[DFT (PBEsol)] WC-type NNb (P6̄m2, hexagonal), (112̄0) surface, 8.8 Å slab: density of states within about 0.2 eV of the Fermi level = 0.527 states/eV per atom
[DFT-LDA] FeMnTe₂ (P3̄m1, trigonal): density of states within about 0.2 eV of the Fermi level = 0.734 states/eV per atom, spin polarisation near the Fermi level = -10.08 %, largest spin moment on one atom = 3.223 μB